DFT results

1. zinc-blende gallium arsenide [F-43m], Si at the As position complexed with Si at the As position (SiAs–SiAs), charge -1, spin 1/2, about C2v symmetry, nucleus: As with 4 Ga at 2.45 to 2.49 Å, 4.01 Å from the atom with the most spin, mean of 2 alike: HSE06 (remark: probably depends on the cell's size) quadrupole coupling eQVzz/h of ⁷⁵As 15.6 MHz, field-gradient asymmetry η 0.56, net spin on the atom (in its Voronoi cell) 0.049 electrons, net s spin on the atom (in its PAW sphere) 0.001 electrons, net p spin on the atom (in its PAW sphere) 0.029 electrons
2. wurtzite GaN [P63mc], As on N's site next to Ca on Ga's site, charge 0, spin 1/2, about C3v symmetry, nucleus: As with 3 Ga at 2.28 Å and 1 Ca at 2.63 Å, part of the defect and with the most spin: HSE06 quadrupole coupling eQVzz/h of ⁷⁵As 239 MHz, field-gradient asymmetry η 0.00, net spin on the atom (in its Voronoi cell) 0.606 electrons, net s spin on the atom (in its PAW sphere) 0.006 electrons, net p spin on the atom (in its PAW sphere) 0.345 electrons, net d spin on the atom (in its PAW sphere) 0.001 electrons